Simulation summary

W4Mo3 (space group R-3m) was studied in PBEsol, where its DOS within ~0.2 eV of E_F equals 0.512 states/eV per atom, its G_H equals 146.3 GPa, its modulus of elasticity (Hill average) equals 378.6 GPa, its elastic stiffness c11 equals 493.7 GPa, its elastic stiffness c12 equals 202.7 GPa and its elastic stiffness c13 equals 218.0 GPa.

VCo3 (space group Pm-3m) was studied in MS-B86bl, where its DOS within ~0.2 eV of E_F equals 0.588 states/eV per atom and its avg. Fermi velocity v_F equals 3.201 10⁵ m/s.

HfV2C2 (space group Immm) (same cell size and shape as TiV2C2) was studied in WC, where its DOS within ~0.2 eV of E_F equals 0.366 states/eV per atom.

TaMo2S4 (space group C2/m) was studied in LDA, where its DOS within ~0.2 eV of E_F equals 0.393 states/eV per atom.

Within LDA, Mn2FeAs (space group F-43m) is found to have a DOS within ~0.2 eV of E_F of 0.814 states/eV per atom, an avg. Fermi velocity v_F of 1.723 10⁵ m/s, a degree of spin polarisation around E_F of 90.57 %, a largest on-site spin moment of 2.416 μ_B, a MAE per atom (> 0 for easy axis) of 0.000 meV/atom and a magnetocrystalline anisotropy constant K (K > 0 for an easy axis) of 0.000 MJ/m³.

HfV2In (space group P4/mmm) (same cell size and shape as HfZr2In) was studied in SCAN, where its DOS within ~0.2 eV of E_F equals 0.846 states/eV per atom, its degree of spin polarisation around E_F equals -48.28 % and its largest on-site spin moment equals 2.058 μ_B.

Within WC, MoRu2Ni (space group P4/mmm) is found to have a DOS within ~0.2 eV of E_F of 0.697 states/eV per atom and an avg. Fermi velocity v_F of 4.439 10⁵ m/s.

Within LDA, RbTiBr3 (space group P6_3/mmc) (-2.4% (11-20) biaxial strain, out-of-plane dimension fixed) is found to have a DOS within ~0.2 eV of E_F of 0.500 states/eV per atom and a largest on-site spin moment of 0.985 μ_B.

Y2WMoSi2C (space group Cm) was studied in HSE06, where its DOS within ~0.2 eV of E_F equals 0.147 states/eV per atom.

SrZn2Ga2 (space group P4/nmm) was studied in LDA, where its DOS within ~0.2 eV of E_F equals 0.348 states/eV per atom.

ordered TaW0.8Mo0.2 (space group P4/mmm) (+3% [110] uniaxial strain, lateral dimensions fixed) was studied in TASK, where its DOS within ~0.2 eV of E_F equals 0.677 states/eV per atom.

VNbCo6 (space group P-6m2) was studied in WC, where its DOS within ~0.2 eV of E_F equals 0.906 states/eV per atom.

Within WC, RuRhP (space group F-43m) is found to have a DOS within ~0.2 eV of E_F of 0.980 states/eV per atom and an avg. Fermi velocity v_F of 4.630 10⁵ m/s.

Hf3Co4Al (space group R-3m) (on the lattice of Hf3Ru4Al) was studied in LAK, where its DOS within ~0.2 eV of E_F equals 0.247 states/eV per atom, its degree of spin polarisation around E_F equals 87.23 % and its largest on-site spin moment equals 1.479 μ_B.

Pd2Cu3 (space group I4/mmm) was studied in BEEF-vdW, where its DOS within ~0.2 eV of E_F equals 0.288 states/eV per atom.

Cd3PtGa3Ge2 (space group P-62m) was studied in HSEsol (remark: doubtful), where its DOS within ~0.2 eV of E_F equals 0.278 states/eV per atom.

Within rev-vdW-DF2, VClBr3 (space group Pmn21) (at 0.5 GPa) is found to have a DOS within ~0.2 eV of E_F of 0.927 states/eV per atom, a degree of spin polarisation around E_F of 100 % and a largest on-site spin moment of 1.003 μ_B.

LaPtAlGe (space group Cmcm) (+2% [010] uniaxial strain, lateral dimensions fixed) was studied in r2SCAN, where its DOS within ~0.2 eV of E_F equals 0.586 states/eV per atom, its energy relative to the unstrained structure equals 3.881 meV/atom and its longitudinal stress in uniaxial tension (+) or compression (−) equals 2.960 GPa.

Within r2SCAN, CaMgPd2Si2 (space group P-3m1) (-0.5% uniaxial strain along [11-20]) is found to have a DOS within ~0.2 eV of E_F of 0.389 states/eV per atom, an energy relative to the unstrained structure of 0.217 meV/atom and a longitudinal stress in uniaxial tension (+) or compression (−) of -0.767 GPa.

Within r2SCAN, CePdAs2 (space group P4/nmm) is found to have a DOS within ~0.2 eV of E_F of 0.831 states/eV per atom.

Within optB86b-vdW, LiMgPt3Si (space group R3m) is found to have a DOS within ~0.2 eV of E_F of 0.321 states/eV per atom.

L12 FePd3 was studied in r2SCAN, where its DOS within ~0.2 eV of E_F equals 0.545 states/eV per atom, its avg. Fermi velocity v_F equals 3.745 10⁵ m/s, its degree of spin polarisation around E_F equals -49.16 % and its largest on-site spin moment equals 3.579 μ_B. Experimentally, it has an ordered moment of 2.7 μB (Cu3Au type, for Fe).

Within MS-PBEl, In2BiSb (space group P2_1/m) ((100) in-plane biaxial strain of +0.75%) (remark: doubtful) is found to have a DOS within ~0.2 eV of E_F of 0.328 states/eV per atom.

Nb2Mo5 (space group C2/m) ((001) in-plane biaxial strain of -1.5%) was studied in HSE06, where its DOS within ~0.2 eV of E_F equals 0.403 states/eV per atom, its energy relative to the unstrained structure equals 11.09 meV/atom and its avg. in-plane stress (+ = tension) equals -7.619 GPa.

tungsten monophosphide (space group I4_1md) was studied in rev-vdW-DF2, where its DOS within ~0.2 eV of E_F equals 0.541 states/eV per atom and its avg. Fermi velocity v_F equals 4.729 10⁵ m/s.

ScRhGaAl4 (space group P4/mmm) was studied in r2SCAN, where its DOS within ~0.2 eV of E_F equals 0.262 states/eV per atom, its G_H equals 70.90 GPa, its modulus of elasticity (Hill average) equals 174.6 GPa, its elastic stiffness c11 equals 224.5 GPa, its elastic stiffness c12 equals 36.69 GPa and its elastic stiffness c13 equals 62.03 GPa.

La2AgSi (space group Fm-3m) was studied in r2SCAN, where its DOS within ~0.2 eV of E_F equals 0.927 states/eV per atom, its avg. Fermi velocity v_F equals 2.525 10⁵ m/s, its Hill-averaged Poisson ratio equals 0.341, its polycrystalline longitudinal sound velocity equals 3.736 km/s, its v_t (polycrystal) equals 1.834 km/s and its θ_D from elastic constants equals 205.2 K.

ordered Al0.5In2.5Zr2 (space group P4/mmm) was studied in HSEsol, where its DOS within ~0.2 eV of E_F equals 0.425 states/eV per atom.

Ru2PtNiAl4 (space group P4mm) was studied in r2SCAN+rVV10, where its DOS within ~0.2 eV of E_F equals 0.367 states/eV per atom.

MgSn4N5 (space group Immm) was studied in PBEsol, where its DOS within ~0.2 eV of E_F equals 0.175 states/eV per atom, its G_H equals 66.24 GPa, its modulus of elasticity (Hill average) equals 171.9 GPa, its Hill-averaged Poisson ratio equals 0.298, its polycrystalline longitudinal sound velocity equals 5.660 km/s and its v_t (polycrystal) equals 3.037 km/s.

Cu7Ag (space group P-6m2) ((10-10) in-plane biaxial strain of +1.5%) was studied in TASK, where its DOS within ~0.2 eV of E_F equals 0.305 states/eV per atom.

HfCu2Zn (space group P4/mmm) was studied in SCAN, where its DOS within ~0.2 eV of E_F equals 0.632 states/eV per atom and its avg. Fermi velocity v_F equals 5.165 10⁵ m/s.